DFT-PBEsol gives hexagonal Sn3C2Ge in #186 an energy of formation of 0.73 eV/atom.